Simulation summary

Na2ZnBr4 (space group Pnma) was studied in DFT (PBEsol), where its computed smallest direct gap equals 3.757 eV. WMo (space group R3) (uniaxially strained by +0.5% along [1-100]) was studied in EAM (force field), where its energy relative to the unstrained cell equals 0.390 meV/atom and its uniaxial stress, positive in tension equals 1.508 GPa. AgCu2Sn (space group F-43m) was studied in MACE-MPA-0 (machine-learned potential), where its elastic constant C11 equals 75.56 GPa, its elastic constant C12 equals 101.2 GPa and its elastic constant C44 equals 19.89 GPa. Within r2SCAN+D3(BJ)-ATM, TaVO5 (space group Pm) is found to have a computed band gap of 1.0 eV. antifluorite Mg2Ge was studied in PET-OMAD-S (machine-learned potential), where its volume equals 21 Å³/atom. Within PBE+D3(BJ), SbNbTe4 (space group P-6m2) (uniaxially strained by +2.4% along [1-100]) is found to have a mean transverse strain of -0.835 %. WMoSe3Te (space group P3m1) (-4.5% uniaxial strain along [1-100], other dimensions held) was studied in rev-vdW-DF2, where its mean distance to the nearest neighbour equals 2.546 Å, its shortest distance from W to its first shell of neighbours equals 2.519 Å and its longest distance from W to its first shell of neighbours equals 2.718 Å. MgCd2ZnO4 (space group P3m1) was studied in DFT (PBE), where its computed smallest direct gap equals 0.392 eV. ZrTaGe2 (space group Pmmm) (lattice parameters set to ZrTaSi2 values) was studied in r2SCAN meta-GGA, where its density of states within about 0.2 eV of the Fermi level equals 0.464 states/eV per atom. Within r2SCAN meta-GGA, AlIn3Sb4 (space group Cm) is found to have a computed smallest direct gap of 0.459 eV. VCoSi (space group Pnma) (+1% (001) biaxial strain) was studied in DFT-LDA, where its computed band gap equals 0.0 eV. Within DFT (PBEsol), YInGa2N4 (space group Pmmm) (at 15 gigapascals) (remark: doubtful) is found to have a density of states within about 0.2 eV of the Fermi level of 0.099 states/eV per atom.